Computed values

* TiCu2Al (Fm-3m), Ga substituting for Ti, 25% Ga: DFT-r2SCAN unit cell dimension a 5.980 Å, average of the 8 shortest interatomic distances from the doping site 2.558 Å, ΔV/V (per-atom volumes) -0.047 %
* S2Se2SnZr (Cm, no. 8), sheet, number of layers: 1: DFT (LDA) (remark: doubtful) vacuum work function 6.36 eV
* CoPd3Se6 (R-3, no. 148): DFT-HSE06 elastic tensor component C33 62.30 GPa, elastic tensor component C44 8.54 GPa, Poisson's ratio ν_H in the Hill approximation 0.393, polycrystalline P-wave velocity 3.365 km/s, S-wave velocity of the polycrystalline material 1.414 km/s, Debye temperature from elastic wave velocities 176.3 K
* CaSiZn (11-20) surface (P63/mmc, no. 194), film 8.4 angstroms in thickness: DFT-r2SCAN ⟨d_NN⟩ 2.574 Å, film thickness (nucleus to nucleus) 6.391 Å, minimum interatomic distance 2.315 Å
* barium carbide (C2/c, no. 15): DFT-HSE06 calculated bandgap energy 3.26 eV
* W2SeTe3 (Cm), sheet, 4 layers: DFT-HSE06 (remark: doubtful) electron affinity (EA) 3.37 eV
* RuCo2Cu (I-4m2), (100) surface, 7.0 Å film: DFT-r2SCAN vacuum work function 4.54 eV
* As2Ga2In6PSb5 (Cm, no. 8): vdW-DF (remark: doubtful: it includes the strain energy of another functional's geometry) heat of formation -0.12 eV atom⁻¹
* calcium metatantalate (010) surface (C2/m, no. 12), film 7.6 angstroms in thickness: mBEEF valence band maximum below the vacuum level 6.94 eV
* rhodium(III) oxide (010) surface (Pbcn, no. 60), film 7.7 angstroms in thickness: DFT-PBEsol vacuum work function 5.58 eV
* hafnium trisulfide (P21/m, no. 11), In-on-S substitution (InS) (site 1 of 3), 4.17% In doping: TASK (remark: doubtful) total magnetization of the cell 0.333 Bohr magnetons, maximum atom-resolved spin moment 0.029 Bohr magnetons
* Al3Ru (P42/mnm, no. 136): DFT-r2SCAN median energy of optical excitations 3.114 eV
* AgLaPt4 (F-43m, no. 216), Cu-on-Pt substitution (CuPt), 1 out of 16: MS0 DOS within ~0.4 eV of E_F 0.592 states/eV per atom
* CuNi4 (110) surface (I4/m, no. 87), film 3.9 angstroms in thickness: DFT-PBEsol surface energy σ 2.85 J/m2
* Cu4Ni2Y (101) surface (I4/mmm, no. 139), film 7.6 angstroms in thickness: HSE12s+SOC calculated bandgap energy 0.00 eV
* NTiZr3 (R-3m, no. 166), Se-on-N substitution (SeN), 1 out of 7: DFT-r2SCAN substitutional energy 3.06 eV
* Pb3SrTe4 (Cmmm, no. 65): rev-vdW-DF2 calculated max. energy gap near E_F 1.038 eV, calculated E_gap (HOMO-LUMO) 1.038 eV
* EuCdPb (P63mc), (11-20) surface, 10.0 Å film: HSEsol calculated bandgap energy 0.00 eV
* Al2AuCaPt (P4/nmm, no. 129), neutral Ca vacancy (VCa), supercell size: 30 atoms, reference: pure elements: DFT-PBEsol ΔE_f 3.29 eV
* Pt3Ta5 (Cmmm, no. 65): vdW-DF3-opt2 DOS within ~0.4 eV of E_F 0.776 states/eV per atom
* AgO6V2 (100) surface (P-1, no. 2), film 10.4 angstroms in thickness: DFT-r2SCAN (remark: doubtful: it includes the strain energy of another functional's geometry) surface energy σ 0.46 J/m2
* stannite Cu2HgSnSe4 (I-42m), Hf substituting for Cu, 1 in 8: TM (remark: doubtful: it includes the strain energy of another functional's geometry) substitutional energy -0.17 eV
* NbPt9Sc2 (P4/mmm, no. 123), Ni-on-Pt substitution (NiPt) (site 2 of 4), 1 out of 18: SOGGA11 substitutional energy 0.58 eV
* ZnSn2 (Fm-3m), neutral H interstitial, 24-atom cell: r2SCAN+SOC (remark: doubtful) DOS within ~0.4 eV of E_F 0.362 states/eV per atom